DFT results

Formula  Space group  System  Method  Remark  Surface energy γ [J m-2]
Al₅Co  I4/mcm, No. 140  (110)-oriented surface, spin-paired calculation  r2SCAN  -  1.28
SnYZr₂  Cmcm, No. 63  (010)-oriented surface  r²SCAN+rVV10  -  0.95
InVCl3  P63cm  (21-30) surface  r²SCAN+rVV10  -  0.21
O₆Ra₅Sc  C2/m, No. 12  (111)-oriented surface  r2SCAN  perhaps lowered by a distortion  0.18
AsBaBiZn  I4/mmm, No. 139  (105)-oriented surface  r²SCAN+rVV10  -  0.62
NTiZr₂  Immm, No. 71  (105)-oriented surface  PBEsol  -  1.96
Cu2ZrSn  P63/mmc  (21-30) surface  PBEsol  -  1.60
Ag₁₆In₁₅S₁₆SbSe₁₆  C2, No. 5  (100)-oriented surface  r2SCAN  -  0.58
Ge₄Sc₂Ta₃  Pnma, No. 62  (100)-oriented surface  r2SCAN  -  1.99
BiErO₃  Ibca, No. 73  (101)-oriented surface  r²SCAN+rVV10  -  0.93
GaOV₃  Cmcm, No. 63  (130)-oriented surface  r2SCAN  -  1.45
CdNa₂S₂  Ibam, No. 72  (101)-oriented surface  r²SCAN+rVV10  -  0.48
Ca3Pd7B2  R-3m  (01-15) surface  r2SCAN  perhaps lowered by a distortion  1.27
CdPdPr  P-62m, No. 189  (11-21)-oriented surface  r2SCAN  -  0.98
W31Cd  Fm-3m  (211) surface  r2SCAN  -  3.60
HfIrZr  Pnma, No. 62  (210)-oriented surface  r2SCAN  -  1.97